Calculated properties

N on O's site with added H near the interface of amorphous HfO2 on amorphous InGa3Zn2O8, 2.3 Å into the amorphous InGa3Zn2O8 from interface 1
functional: hybrid DFT (HSE06)
remark: one site in one model; the glass itself may hold the carrier; the passivant doesn't stay bonded at the defect; includes a wider rearrangement of the stack; its depth differs with its charge; this method missed its lab check
transition level above valence band of amorphous InGa3Zn2O8 (+6/+5): 0.90 eV
transition level above valence band of amorphous InGa3Zn2O8 (+5/0): 1.96 eV

Zn on Al's site near the interface of amorphous Al2O3 on amorphous InGa3Zn2O8, 0.2 Å into the amorphous InGa3Zn2O8 from interface 1, at a site bonded to 5 O
functional: HISS
remark: one site in one model; a metastable level in HSE06; involves a charge at which the stack's own anions bond to each other; the same calculation in HSE06 missed its lab check
transition level above valence band of amorphous InGa3Zn2O8 (+1/0): 1.92 eV